Simulation summary

[r2SCAN+SOC] ScGeSe3 in Cmc21, electrons (remark: The undoped crystal's own electrons and holes change the coefficient by 10 μV/K or more up to 10²¹ per cm³ at 300 K, up to 10²¹ at 600 K and up to 10²¹ at 900 K, and the second set's often at heavier doping and lower temperature too. Those values, of which some even have their sign reversed, hang on the overlap, and on giving electrons and holes the same relaxation time. r2SCAN can close a real gap. HSE06 gives these bands no gap): Seebeck coefficient α for a doping density of 1e+18/cm³ at 600 K = 0 μV/K, Seebeck coefficient α for a doping density of 1e+19/cm³ at 600 K = 0 μV/K, Seebeck coefficient α for a doping density of 1e+20/cm³ at 600 K = 0 μV/K, Seebeck coefficient α for a doping density of 1e+21/cm³ at 600 K = 1 μV/K
[HSE06+SOC] Si₂BP in No. 122, p-type carriers: Seebeck coefficient α for a doping density of 1e+18/cm³ at 600 K = 599 μV/K, Seebeck coefficient α for a doping density of 1e+19/cm³ at 600 K = 402 μV/K, Seebeck coefficient α for a doping density of 1e+20/cm³ at 600 K = 218 μV/K, Seebeck coefficient α for a doping density of 1e+21/cm³ at 600 K = 82 μV/K
[HSE06+SOC] AgMg2InSe4 in Cm, electrons: Seebeck coefficient α for a doping density of 1e+18/cm³ at 600 K = -357 μV/K, Seebeck coefficient α for a doping density of 1e+19/cm³ at 600 K = -174 μV/K, Seebeck coefficient α for a doping density of 1e+20/cm³ at 600 K = -56 μV/K
[HSE06+SOC] Ag3AsS3 in R3c, electrons: Seebeck coefficient α for a doping density of 1e+18/cm³ at 600 K = -621 μV/K, Seebeck coefficient α for a doping density of 1e+19/cm³ at 600 K = -424 μV/K, Seebeck coefficient α for a doping density of 1e+20/cm³ at 600 K = -236 μV/K, Seebeck coefficient α for a doping density of 1e+21/cm³ at 600 K = -84 μV/K
[HSE06+SOC] lithia in No. 136, mobile electrons: Seebeck coefficient α for a doping density of 1e+18/cm³ at 600 K = -576 μV/K, Seebeck coefficient α for a doping density of 1e+19/cm³ at 600 K = -379 μV/K, Seebeck coefficient α for a doping density of 1e+20/cm³ at 600 K = -192 μV/K, Seebeck coefficient α for a doping density of 1e+21/cm³ at 600 K = -59 μV/K
[r2SCAN+SOC] MgCdS2 in R3m, holes: Seebeck coefficient α for a doping density of 1e+18/cm³ at 600 K = 692 μV/K, Seebeck coefficient α for a doping density of 1e+19/cm³ at 600 K = 494 μV/K, Seebeck coefficient α for a doping density of 1e+20/cm³ at 600 K = 299 μV/K, Seebeck coefficient α for a doping density of 1e+21/cm³ at 600 K = 122 μV/K
[HSE06+SOC] silicon monotelluride in No. 36, p-type carriers: Seebeck coefficient α for a doping density of 1e+18/cm³ at 600 K = 675 μV/K, Seebeck coefficient α for a doping density of 1e+19/cm³ at 600 K = 478 μV/K, Seebeck coefficient α for a doping density of 1e+20/cm³ at 600 K = 287 μV/K, Seebeck coefficient α for a doping density of 1e+21/cm³ at 600 K = 120 μV/K
[r2SCAN+SOC] calcium titanium oxide in No. 74, mobile electrons: Seebeck coefficient α for a doping density of 1e+18/cm³ at 600 K = -703 μV/K, Seebeck coefficient α for a doping density of 1e+19/cm³ at 600 K = -505 μV/K, Seebeck coefficient α for a doping density of 1e+20/cm³ at 600 K = -313 μV/K, Seebeck coefficient α for a doping density of 1e+21/cm³ at 600 K = -148 μV/K